When lithium palladium copper hydride (Li<sub>2</sub>PdCuH<sub>6</sub>) [Fm-3m, cubic] is calculated with PBEsol, the volume is 7.9 Å³/atom.

We ran G0W0 from r2SCAN on barium zinc tantalum oxide (Ba<sub>2</sub>ZnTaO<sub>6</sub>) [Fm-3m, cubic] and found that its narrowing of the bands at the Fermi level by G0W0 from r2SCAN is 7 %, its occupied bandwidth by G0W0 from r2SCAN is 5.78 eV and its quasiparticle weight Z at the Fermi level by G0W0 from r2SCAN is 0.51.

When O7 P2 V1 [P2<sub>1</sub>/c, monoclinic] is calculated with r²SCAN, the theoretical band gap is 0.60 eV.

We ran HSE06 on ordered Hg<sub>0.5</sub>Zn<sub>0.5</sub>Te [I-42d, tetragonal] and found that its theoretical band gap is 1.05 eV.